Calculated properties

the Mg-Co-Zn compound MgCo3Zn2 [#191] was studied in DFT (r2SCAN), where its heat of formation equals 0.08 eV/atom.
BeGeLi2O4 [#7] was studied in r2SCAN+rVV10, where its heat of formation equals -2.41 eV/atom.